Zn5HgSTe5 (space group Cm) by GGA-PBE → hole mass (harmonic mean over directions) 0.157 m_e
ScZnAlO4 (space group R3m), under biaxial strain of -3.6% in the (0001) plane by r²SCAN (remark: doubtful) → hole mass (harmonic mean over directions) 1.838 m_e
InAl3N4 (space group P3m1), at a pressure of 5 GPa by PBE+D3(BJ) → hole mass (harmonic mean over directions) 0.739 m_e
CuAlCl4 (space group P-42c), +4.5% shear strain between [001] and [110] by r²SCAN → hole mass (harmonic mean over directions) 2.819 m_e
Ag2TaNbO6 (space group R3) by optB88-vdW → hole mass (harmonic mean over directions) 1.868 m_e
Ga4B3P7 (space group Cm), uniaxial [001] strain of +1.5% by GGA-PBEsol → hole mass (harmonic mean over directions) 0.268 m_e
K2TaNbO6 (space group R3m), under biaxial strain of -2.25% in the (0001) plane by GGA-PBE (remark: doubtful) → hole mass (harmonic mean over directions) 1.477 m_e
Ba3WO6 (space group R-3) by GGA-PBEsol (remark: doubtful) → hole mass (harmonic mean over directions) 3.783 m_e
K3InCl6 (space group Fm-3m), at a pressure of 4.5 GPa by r²SCAN (remark: doubtful) → hole mass (harmonic mean over directions) 1.713 m_e
Ca3AsSb (space group Pmm2) by LAK (remark: doubtful) → hole mass (harmonic mean over directions) 1.600 m_e
ScPO4 (space group I-4), under biaxial strain of +0.8% in the (001) plane by GGA-PBEsol (remark: doubtful) → hole mass (harmonic mean over directions) 2.003 m_e
Sn3Ge3N8 (space group R-3m), under biaxial strain of +0.75% in the (0001) plane by GGA-PBEsol (remark: doubtful) → hole mass (harmonic mean over directions) 1.123 m_e
BaLa2ZrO6 (space group P21/c), -1% uniaxial strain along [010] by GGA-PBEsol (remark: doubtful) → hole mass (harmonic mean over directions) 3.063 m_e
α-Ga2O3 by GGA-PBEsol → hole mass (harmonic mean over directions) 1.378 m_e
cotunnite-type CaH2 (space group Pnma), -1.6% biaxial strain in the (010) plane by PBE+D3(BJ) (remark: doubtful) → hole mass (harmonic mean over directions) 2.599 m_e
Cu2GaAlO4 (space group P-3m1), under biaxial strain of -2% in the (0001) plane by GGA-PBEsol (remark: doubtful) → hole mass (harmonic mean over directions) 4.126 m_e
TiSiO4 (space group P2) by LDA+U (remark: doubtful) → hole mass (harmonic mean over directions) 2.063 m_e
3C-SiC (space group F-43m) by GGA-PBE → hole mass (harmonic mean over directions) 0.487 m_e; vs lab value: hole mass 0.45 m_e (3C)
ZrTi3O8 (space group Cm), under biaxial strain of +2.4% in the (100) plane by GGA-PBE (remark: doubtful) → hole mass (harmonic mean over directions) 5.695 m_e
InGa2AlS6 (space group R3) by GGA-PBEsol → hole mass (harmonic mean over directions) 0.613 m_e
CdHfSi2O7 (space group C2), under biaxial strain of -0.8% in the (100) plane by GGA-PBEsol → hole mass (harmonic mean over directions) 1.957 m_e, energy relative to the unstrained cell 1.157 meV/atom, mean in-plane stress, positive in tension -1.681 GPa
TeF4 (space group P212121) by PBE+D3(BJ) → hole mass (harmonic mean over directions) 0.690 m_e
CuMnO2 (space group P-1), at 2.5 GPa by LDA+U (remark: doubtful) → hole mass (harmonic mean over directions) 2.100 m_e
MgZnIn4O8 (space group F-43m) by GGA-PBE (remark: doubtful) → hole mass (harmonic mean over directions) 1.654 m_e